DFT results

- Gd₂CuSe₄O₁₂ in P2₁/c: DFT (r2SCAN) m(Gd) 6.90 μB, m(Cu) -0.67 μB
- MnTlNa₂F₈ in C2/m: r2SCAN+U m(Mn) 3.26 μB